antipolar Pbca phase of HfO2 with 3.12% Te substitution on the cation sublattice, stress-free, one quasi-random Hf31TeO64 cell | r2SCAN+rVV10 | average Bader charge of Te: 2.48 e | average Bader charge of Hf: 2.73 e | average Bader charge of O: -1.36 e
antipolar Pbca phase of Hf0.5Zr0.5O2 with 3.12% Te substitution on the cation sublattice, stress-free, one quasi-random Zr16Hf15TeO64 cell | r2SCAN+rVV10 | average Bader charge of Te: 2.48 e | average Bader charge of Hf: 2.73 e | average Bader charge of Zr: 2.69 e | average Bader charge of O: -1.35 e